Simulation summary

We ran r²SCAN on Cs2TlVSe4 (space group I-42m) and found that its lowest optical phonon at the zone centre (negative if imaginary) is 30.08 cm⁻¹.
When B2 N1 P1 (space group P-4m2, no. 115) (under biaxial strain of +1% in the (001) plane) is calculated with GGA-PBEsol, the lowest optical phonon at the zone centre (negative if imaginary) is 400.2 cm⁻¹, the mean lattice thermal conductivity at 300 K is 94.34 W/(m K), the lattice thermal conductivity across the c axis at 300 K is 95.10 W/(m K), the lattice thermal conductivity along the c axis at 300 K is 92.82 W/(m K) and the mean lattice thermal conductivity at 300 K with a single isotope of each element is 99.61 W/(m K).
We ran r²SCAN on Ga1 H5 Rb2 (space group I4mm, no. 107) (cell parameters taken from Rb<sub>2</sub>AuH<sub>5</sub>) and found that its lowest optical phonon at the zone centre (negative if imaginary) is -490.1 cm⁻¹, its mean electronic relative permittivity is 2.714 and its long-wavelength refractive index (mean over directions) is 1.647.
When As4 Hf3 (space group I-43d, no. 220) is calculated with r²SCAN, the lowest optical phonon at the zone centre (negative if imaginary) is 58.38 cm⁻¹.
We ran r²SCAN on Be1 Mg3 Te4 (space group I-42m, no. 121) and found that its lowest optical phonon at the zone centre (negative if imaginary) is 63.55 cm⁻¹, its mean electronic relative permittivity is 5.441, its long-wavelength refractive index (mean over directions) is 2.333 and its birefringence (extraordinary less ordinary index) is -0.008.
When Al4 Pt2 Ru1 (space group R-3m, no. 166) is calculated with r²SCAN, the lowest optical phonon at the zone centre (negative if imaginary) is 96.07 cm⁻¹.
We ran r2SCAN+D4 on SrLi2O2 (space group I41/amd) and found that its lowest optical phonon at the zone centre (negative if imaginary) is -107.8 cm⁻¹, its mean electronic relative permittivity is 3.203, its long-wavelength refractive index (mean over directions) is 1.790 and its birefringence (extraordinary less ordinary index) is -0.044.
We ran r²SCAN on Ca2 S3 Y1 (space group P-3m1, no. 164) (-3% strain applied along the [0001] axis) and found that its lowest optical phonon at the zone centre (negative if imaginary) is 125.2 cm⁻¹.